First-principles data

* reaction Ru(tmm)* + O* → Ru* + CH2C(CH2)CH2O* on Ru(10-11), tmm: trimethylenemethane: rev-vdW-DF2 (remark: the saddle is only one stage's, and another may be higher; DFT didn't follow the whole path) d_TS(Ru-C), breaking bond 2.09 Å, d(C–O) at the transition state for the incipient bond 1.96 Å, transition-state imaginary-mode wavenumber with immobile slab atoms, sign dropped 411 cm⁻¹, q_Bader(ads) at the TS -0.86 e, E_ZPE(TS) − E_ZPE(IS) -0.02 eV